At the PBEsol+DMFT level, WPt2Co intermetallic in Cmcm, No. 63 shows a largest lasting magnetic moment of any d shell in the paramagnetic regime of 0.410 μB, an instantaneous d-shell moment (maximum over sites) of 1.503 μB and a quasiparticle mass enhancement of 1.376.

According to PBEsol+DMFT, Cr2GaN MAX phase has a largest lasting magnetic moment of any d shell in the paramagnetic regime of 2.128 μB and an instantaneous d-shell moment (maximum over sites) of 2.782 μB.

According to PBEsol+DMFT, Ti5Ge (titanium germanide) in P-62m, No. 189 has a largest lasting magnetic moment of any d shell in the paramagnetic regime of 0.165 μB, an instantaneous d-shell moment (maximum over sites) of 1.674 μB and a quasiparticle mass enhancement of 1.208.

At the PBEsol+DMFT level, RuCo4NiAl2 in R-3m shows a largest lasting magnetic moment of any d shell in the paramagnetic regime of 0.853 μB, an instantaneous d-shell moment (maximum over sites) of 1.605 μB and a quasiparticle mass enhancement of 2.438.